Compound & Symmetry & Theory & Volume [Å³ per atom] \\
\hline
PbCu2SiSe2Te2 & C2 & PET-MAD-S 1.6 (machine-learned potential) & 26 \\